Calculated properties

Q: What does hybrid DFT (HSE06) give for the Ge_Al-Zn_Al associate in aluminium nitride (AlN) (charge +1, spin 1/2, about C1 symmetry, nucleus: Al with 4 N at 1.87 to 1.90 Å, 1.9 Å from the atom with the most spin, the lower in isotropic coupling's size of 2 such) (remark: the isotropic part lacks core polarization)?
A: The isotropic ²⁷Al hyperfine coupling a is -23.5 MHz and the axial ²⁷Al hyperfine coupling b (A∥ = a + 2b) is 0.94 MHz.